First-principles data

Q: What does r2SCAN+U give for Bi2Fe4O9 [Pbam]?
A: The elongation of the crystal's equilibrium form is 1.29, the flatness of the crystal's equilibrium form is 1.09, the percentage of total facet area from the dominant form in the equilibrium morphology is 30 %, the weighted surface energy of the Wulff shape is 0.95 J/m2, the formation energy of a 5 nm nanoparticle is -1.488 eV atom⁻¹ and the sphericity of the Wulff shape is 0.93.